Task: estimate the ensemble Monte Carlo (on r2SCAN's valleys corrected by HSE06) result for Cu2Al2TeS3 (space group C2, monoclinic).
Answer: electron drift velocity at 100 kV/cm 1.37 10⁷ cm/s

Q: What does r2SCAN, with independent particles give for ZrS5 (space group Cmcm, orthorhombic)?
A: The thin-film extinction coefficient (k) at λ = 365 nm is 1.43 and the film refractive index at 365 nm is 2.16.

Q: What does r2SCAN+rVV10 give for CaNb3O6 (space group Immm)?
A: The density ρ is 5.70 g/cm³, the energy relative to competing phases is 9 meV per atom and the atomization energy per atom is 6.89 eV/atom.

Q: What does r2SCAN meta-GGA give for Mg7Tl2 (space group P-31m, trigonal) (remark: with spin-orbit coupling)?
A: The energy relative to competing phases is 54 meV per atom.